{"compound": "Ti3Mo", "space_group": "Immm", "method": "r²SCAN", "ΔHf [eV atom⁻¹]": -0.05}
{"compound": "Cu5Li2S5", "space_group": "No. 194", "method": "r²SCAN", "ΔHf [eV atom⁻¹]": -0.55}
{"compound": "BaNa2S4", "space_group": "No. 140", "method": "r²SCAN+rVV10", "ΔHf [eV atom⁻¹]": -1.26}
{"compound": "Be3MgSe4", "space_group": "No. 121", "method": "r²SCAN+rVV10", "ΔHf [eV atom⁻¹]": -1.02}
{"compound": "AlCuSi2As4", "space_group": "No. 7", "method": "r²SCAN", "ΔHf [eV atom⁻¹]": -0.23}
{"compound": "SnInGeTe3", "space_group": "No. 156", "method": "r²SCAN", "ΔHf [eV atom⁻¹]": -0.20}
{"compound": "MoBe2C2", "space_group": "P63/mmc", "method": "r²SCAN", "ΔHf [eV atom⁻¹]": -0.24}
{"compound": "GaIn6", "space_group": "No. 57", "method": "r²SCAN", "ΔHf [eV atom⁻¹]": 0.04}
{"compound": "MoTa4HfAs6", "space_group": "No. 187", "method": "r²SCAN", "ΔHf [eV atom⁻¹]": -0.62}
{"compound": "CaGe3Se4", "space_group": "R3m", "method": "B3LYP", "ΔHf [eV atom⁻¹]": -0.73}
{"compound": "GaBe3CuO5", "space_group": "No. 156", "method": "r²SCAN", "ΔHf [eV atom⁻¹]": -2.33}
{"compound": "rock-salt BiLu", "space_group": "No. 225", "method": "r²SCAN+rVV10", "ΔHf [eV atom⁻¹]": -0.93}
{"compound": "Al3LaSrO7", "space_group": "No. 35", "method": "r²SCAN", "ΔHf [eV atom⁻¹]": -3.44}
{"compound": "BeMgS2", "space_group": "No. 122", "method": "r²SCAN+rVV10", "ΔHf [eV atom⁻¹]": -1.39}
{"compound": "Sn2PdO6", "space_group": "No. 136", "method": "r²SCAN", "ΔHf [eV atom⁻¹]": -1.37}
{"compound": "Sr4BiO3", "space_group": "R-3m", "method": "r²SCAN+rVV10", "ΔHf [eV atom⁻¹]": -2.40}
{"compound": "Pd2P3S", "space_group": "Pbcn", "method": "r²SCAN+rVV10", "ΔHf [eV atom⁻¹]": -0.49}
{"compound": "V3Na2O7", "space_group": "No. 163", "method": "r²SCAN+U", "ΔHf [eV atom⁻¹]": -2.42}
{"compound": "LiIn2GeSb", "space_group": "R3m", "method": "r²SCAN+rVV10", "ΔHf [eV atom⁻¹]": -0.25}
{"compound": "SnCd3Na2O6", "space_group": "No. 151", "method": "r²SCAN", "ΔHf [eV atom⁻¹]": -1.59}
{"compound": "B3 BeSe", "method": "r²SCAN", "ΔHf [eV atom⁻¹]": -0.94}
{"compound": "Cu2GeO3", "space_group": "No. 59", "method": "r²SCAN+U+rVV10", "ΔHf [eV atom⁻¹]": -1.06}
{"compound": "NaGaSnO4", "space_group": "Pnma", "method": "r²SCAN", "ΔHf [eV atom⁻¹]": -1.94}
{"compound": "SrLu2H4O2", "space_group": "P-3m1", "method": "r²SCAN", "ΔHf [eV atom⁻¹]": -1.80}